Calculated properties

crystal & space group & system & theory & enthalpy with the P63/mmc phase taken as zero [meV per atom] \\
\hline
RbScO$_2$ & #129 & external pressure of 3 GPa & r²SCAN+D3(BJ) & 86.80 \\